r2SCAN+rVV10 gives monoclinic Zn(NH3)2Se4 (space group P21) an elastic modulus c11 of 30.8 GPa, an elastic modulus c12 of 11.9 GPa, an elastic modulus c13 of 10.9 GPa, an elastic modulus c22 of 35.8 GPa, an elastic modulus c23 of 11.4 GPa and an elastic modulus c33 of 35.8 GPa.
r2SCAN+rVV10 predicts that Ba3AlS4Cl (space group Pnma) has an elastic modulus c44 of 28.0 GPa, an elastic modulus c55 of 21.4 GPa and an elastic modulus c66 of 21.0 GPa.
r2SCAN+rVV10 gives Cs2PdSb2 (space group Cmcm) an elastic modulus c11 of 26.6 GPa, an elastic modulus c12 of 13.6 GPa, an elastic modulus c13 of 7.4 GPa, an elastic modulus c22 of 28.3 GPa, an elastic modulus c23 of 19.4 GPa and an elastic modulus c33 of 38.4 GPa.
DFT-r2SCAN predicts that Sc3Hf (space group Imm2) has an elastic modulus c44 of 43.4 GPa, an elastic modulus c55 of 42.4 GPa and an elastic modulus c66 of 44.9 GPa.
r2SCAN+rVV10 predicts that (NH4)2Cu3(PO3F)4 (space group P21/c) has an elastic modulus c44 of 28.7 GPa, an elastic modulus c55 of 22.5 GPa, an elastic modulus c66 of 14.8 GPa, an elastic modulus c15 of -11.6 GPa, an elastic modulus c25 of -10.4 GPa and an elastic modulus c35 of -3.1 GPa.
DFT-r2SCAN predicts that rhombohedral Li4OsH6 (space group R-3c) has an elastic modulus c11 of 65.5 GPa, an elastic modulus c12 of 4.5 GPa, an elastic modulus c13 of -11.5 GPa, an elastic modulus c33 of 74.1 GPa, an elastic modulus c44 of 14.1 GPa and an elastic modulus c14 of -4.9 GPa.
DFT-r2SCAN gives orthorhombic Zr5Ga (space group Cmmm) an elastic modulus c11 of 126 GPa, an elastic modulus c12 of 80.7 GPa, an elastic modulus c13 of 87.6 GPa, an elastic modulus c22 of 131 GPa, an elastic modulus c23 of 86.8 GPa and an elastic modulus c33 of 120 GPa.
DFT-r2SCAN gives monoclinic Ti3Ni4As4 (space group Pm) an elastic modulus c44 of 79.5 GPa, an elastic modulus c55 of 71.8 GPa, an elastic modulus c66 of 83.3 GPa, an elastic modulus c15 of 3.1 GPa, an elastic modulus c25 of 1.8 GPa and an elastic modulus c35 of 7.9 GPa.
DFT-r2SCAN predicts that HfTiCN (space group R3m) has an elastic modulus c11 of 525 GPa, an elastic modulus c12 of 132 GPa, an elastic modulus c13 of 137 GPa, an elastic modulus c33 of 513 GPa, an elastic modulus c44 of 197 GPa and an elastic modulus c14 of 0.4 GPa.
DFT-r2SCAN gives monoclinic SrIrAl11 (space group C2/m) an elastic modulus c44 of 44.3 GPa, an elastic modulus c55 of 48.9 GPa, an elastic modulus c66 of 59.3 GPa, an elastic modulus c15 of -0.8 GPa, an elastic modulus c25 of -11.5 GPa and an elastic modulus c35 of 1.4 GPa.
DFT-r2SCAN predicts that orthorhombic Ta6Nb5Ir (space group Immm) has an elastic modulus c11 of 273 GPa, an elastic modulus c12 of 153 GPa, an elastic modulus c13 of 186 GPa, an elastic modulus c22 of 303 GPa, an elastic modulus c23 of 157 GPa and an elastic modulus c33 of 284 GPa.
DFT-r2SCAN gives Ca6Mg7 (space group R-3m) an elastic modulus c11 of 53.6 GPa, an elastic modulus c12 of 18.2 GPa, an elastic modulus c13 of 13.6 GPa, an elastic modulus c33 of 49.7 GPa, an elastic modulus c44 of 11.3 GPa and an elastic modulus c14 of 1.6 GPa.
DFT-r2SCAN predicts that cubic MgNbRuIr (space group F-43m) has an elastic modulus c11 of 375 GPa, an elastic modulus c12 of 144 GPa and an elastic modulus c44 of 118 GPa.
DFT-r2SCAN gives orthorhombic CuBSeS (space group I212121) an elastic modulus c44 of 79.1 GPa, an elastic modulus c55 of 71.9 GPa and an elastic modulus c66 of 82.2 GPa.
DFT-r2SCAN predicts that monoclinic Sc2FeZn6 (space group C2/m) has an elastic modulus c11 of 151 GPa, an elastic modulus c12 of 58.2 GPa, an elastic modulus c13 of 70.0 GPa, an elastic modulus c22 of 134 GPa, an elastic modulus c23 of 93.8 GPa and an elastic modulus c33 of 112 GPa.
DFT-r2SCAN gives monoclinic SrMg3Al2 (space group C2/m) an elastic modulus c46 of -0.4 GPa.